r2SCAN+rVV10 predicts that strontium tungstate (I41/amd) has a computed largest energy gap near the Fermi level of 5.035 eV and a computed energy gap between occupied and unoccupied states of 5.035 eV.